formula  symmetry  case  functional  remark  result
dissociation step Rh(CH2CHCH2)3(ad) → Rh(CH2CHCH2)2(ad) + CH2CHCH2(ad) on Rh(211) precovered with 2.2 × 10¹⁴ CH2CHCH2/cm²  -  1.78 nm² surface supercell  harmonic transition-state theory on rev-vdW-DF2  this method missed its lab check on clean surfaces' barriers; no saddle, as the path falls straight to the products; may be too fast, as any rise to the separated fragments isn't counted  log10 of the forward rate coefficient in s⁻¹ at 200 °C 12.2; log10 of the forward rate coefficient in s⁻¹ at 300 °C 12.3; log10 of the forward rate coefficient in s⁻¹ at 400 °C 12.4; log10 γ (reaction probability per gas-phase collision with the surface, no blocking by the layer, 300 °C) 0.0
Si(CH3)(OH)2–NHSiH3 + H2O (aqueous Si–N cleavage assisted by NH3, SiCN cluster model)  -  explicit solvation by 3 further H2O, 1 mol dm⁻³ etchant, by an associative mechanism  r2SCAN-D4/SMD//B3LYP-D4  this method missed its lab check; the change with temperature is unreliable; ωB97M-V's Si-N barriers are far below those from measured etch rates  decadic logarithm of the Eyring–Polanyi rate per bond in s⁻¹ at 80 °C with etchant at 1 mol dm⁻³ 1.3
initially bare rutile GeO2(110), after adsorbing 0.9 HCl per nm²  -  1.07 nm² cell  r2SCAN+rVV10  sensitive to the slab's thickness  HOMO level of the slab's upper half relative to vacuum -8.20 eV; E_CBM − E_vac for the slab's top half -5.81 eV
α-AlF3 (11-20) surface  -  top Al atom (originally bonded to 5 F) carrying 2 NH3, surface unit cell of 1.39 nm²  r2SCAN+rVV10  a state may be metastable  atomic charge of Al from Bader analysis 2.62 e; total Bader charge of the ligands 0.08 e; outward atomic displacement of Al 0.18 Å; shortest Al–surface bond length 1.79 Å; number of remaining Al–surface bonds 4
amorphous SiO2 between Mo(110) electrodes with 1.8 more O per nm²  -  Si atom (bonded to 3 O at 1.65 to 1.71 Å and 1 C at 1.84 Å; bonded to the added C; 3.0 Å into the amorphous SiO2 from the electrode's outer plane) at C on O's site (1.4 Å outside the electrode's outer plane) in a stack  PBEsol ΔSCF on r2SCAN geometries  atoms' shifts narrowly missed their lab check; one small model of the interface; the stack has a lower, rebuilt form; the oxide's binding energies are probably too high  Si 2p core-electron binding energy (CEBE) from the Fermi level, with one-line calibration to experiment 101.86 eV
gas-phase oxidative addition Ru(Me-amd)2(CO) + Si2H6 → Ru(Me-amd)2(SiH3)2(CO)  -  Me-amd: N,N'-dimethylacetamidinate  r2SCAN-D4//ωB97X-D3(BJ)  the same calculation in ωB97M-V missed its lab check on transition metals' reaction enthalpies; a species has a lower, rearranged form; the bond is only partly broken in the product  enthalpy of reaction at 298 K -125.5 kJ mol⁻¹
reaction Si2H6* → 2 SiH3* on Co/Si-terminated CoSi(100) precovered with 0.6 iPr-dad per nm²  -  1.56 nm² cell, iPr-dad: 1,4-diisopropyl-1,4-diazabutadiene  r2SCAN+rVV10//rev-vdW-DF2  the same calculation in rev-vdW-DF2 missed its lab check on clean surfaces' barriers; the slab's lower magnetic state isn't used  transition-state energy referenced to the vapour-phase reactant -1.86 eV
wurtzite GaN  P63mc  interstitial F next to interstitial H, net spin 1 μB at charge +1 and 0 μB at charge 0, in a metastable form at charge 0  DD-r2SCAN  the same atoms are lower as another defect; such values missed their lab check  1D effective phonon energy ħΩ, charge +1, +1/0 CCD 38 meV; E_rel (q = 0, from the q = +1 geometry) 2.16 eV; electron–phonon coupling strength (Huang–Rhys factor) in charge state 0, from the geometry of charge state +1 43; 1D effective phonon energy ħΩ, charge 0, +1/0 CCD 49 meV; spectral width of the emission at T = 0 K (e⁻ capture, initial q = +1) 0.38 eV